According to HSE06, interstitial Cr in alpha-GeTe in R3m (remark: a lower state may be missing; a further charge may be stable; a charge may not be stable; this method missed its lab check) has a highest stable charge q of 2 e.
According to r2SCAN+rVV10 with HSE06 band edges, a Sb_Ge center in alpha-germanium monoselenide (remark: this method missed its lab check) has a highest stable charge q of 1 e and a lowest value of q among the stable charge states of -1 e.
According to r2SCAN+rVV10 with HSE06 band edges, a Br_Se center in GeAsSe in Pnna (remark: a further charge may be stable; this method missed its lab check) has a highest stable charge q of 1 e and a lowest value of q among the stable charge states of -1 e.
At the r2SCAN with HSE06 band edges level, a Fᵢ center in hafnium zirconate in P-1 (alloy with ordered site occupancies) (remark: a lower state may be missing; the guest may have taken a host atom's site) shows a highest stable charge q of 1 e.
At the DD-RSH-CAM level, a Mo_Al center in indium aluminum nitride InAl₇N₈ in Cm (chemically ordered alloy, 4b site, 4 N neighbors, mean bond length 1.90 Å) shows a highest stable charge q of 3 e and a lowest value of q among the stable charge states of -1 e.
According to DD-RSH-CAM, a Cr_Ge center in germanium (remark: a further charge may be stable; this method missed its lab check) has a highest stable charge q of 0.00 e.
At the DD-RSH-CAM level, a Ge_Mg center in normal spinel magnesium aluminum oxide (remark: a further charge may be stable) shows a highest stable charge q of 2 e and a lowest value of q among the stable charge states of 0.00 e.
According to dielectric-dependent range-separated hybrid r2SCAN, Ti atom adsorbed on the surface of a freestanding 1T-ZrS₂ monolayer (remark: a further charge may be stable) has a highest accessible stable charge state q of 2 e and a smallest stable q (signed) of -2 e.